r2SCAN+rVV10 gives the reaction Sr-O + H2 → Sr-H + H-O of one molecule with one Sr-O bond in amorphous SrTiO3 network (at one 2.54 Å bond picked for a low transition state, with the attacked Sr bonded to 7 O, and the leaving O to 1 Ti and 3 Sr at angles of 100°, 104° and 146° to the bond, with the molecule beside it, before it reacts) (remark: a learned potential made the glass; other bonds change too) a Bader charge of the attacked Sr of 1.62 e, a Bader charge of the leaving O of -1.25 e, a Bader charge of the molecule's attacking H of -0.09 e and a Bader charge of the transferred H of 0.06 e.